Simulation summary

Formula  Method  Remark  Result
monoclinic Nb2O5 (111) grown on tetragonal TeO2 (110)  r2SCAN+rVV10  -  work of separation W_sep 0.78 J/m^2; shortest interatomic distance across the interface 1.97 angstrom; dipole-induced potential shift at the interface 0.83 eV
F-43m ErAuSn(110) on P-43m Cu3TaTe4(110)  r2SCAN+rVV10  -  work of separation W_sep 1.14 J/m^2; shortest interatomic distance across the interface 2.44 angstrom; dipole-induced potential shift at the interface -0.41 eV
half-Heusler ThNiSn (110) grown on α-CaF2 (110)  r2SCAN+rVV10  -  work of separation W_sep 0.87 J/m^2; shortest interatomic distance across the interface 2.35 angstrom; dipole-induced potential shift at the interface 1.52 eV
tetragonal Sr2ZnN2 (001) grown on tetragonal Ba2CaWO6 (110)  r2SCAN+rVV10  -  work of separation W_sep 1.14 J/m^2; shortest interatomic distance across the interface 1.90 angstrom; dipole-induced potential shift at the interface -1.71 eV
L12-ordered CuAu3 (100) grown on cubic GaSb (100)  r2SCAN+rVV10  this method failed a lab check: work of separation  work of separation W_sep 1.66 J/m^2
R-3m Ti8C5(01-12) on Fm-3m GeTe(100)  r2SCAN+rVV10  this method failed a lab check: work of separation  work of separation W_sep 2.00 J/m^2
face-centered cubic Al (110) grown on cubic GaN (110)  r2SCAN+rVV10  this method failed a lab check: work of separation  work of separation W_sep 2.18 J/m^2
body-centered cubic Mo (100) grown on polar orthorhombic ZrO2 (100)  r2SCAN+rVV10  this method failed a lab check: work of separation  work of separation W_sep 2.44 J/m^2
cubic CsF (100) grown on monoclinic As2Se3 (010)  r2SCAN+rVV10  -  work of separation W_sep 0.26 J/m^2; shortest interatomic distance across the interface 3.15 angstrom; dipole-induced potential shift at the interface -0.48 eV
TaN (11-20) (P-6m2) grown on rhombohedral Ni3C (01-12)  r2SCAN+rVV10  -  work of separation W_sep 4.14 J/m^2; shortest interatomic distance across the interface 1.84 angstrom; ΔΦ (film relative to the substrate) 0.06 eV
P-6m2 InSe(0001) on F-43m BAs(111)B  r2SCAN+rVV10  -  work of separation W_sep 0.24 J/m^2; shortest interatomic distance across the interface 3.66 angstrom
monoclinic Ta2O5 (100) grown on cubic PbTe (111)  r2SCAN+rVV10  -  work of separation W_sep 0.36 J/m^2; shortest interatomic distance across the interface 2.84 angstrom; dipole-induced potential shift at the interface 0.54 eV